Calculated properties

Q: What does RPBE on r2SCAN geometries give for La_Cu substitutional defect in amorphous Cu50Zr50 (average over sites) (remark: not checked against measurements; a learned potential made the glass; only 1 site gave a value; sites were chosen for an easy hop of the host's atom)?
A: The vacancy exchange barrier with a neighboring Cu vacancy is 0.11 eV.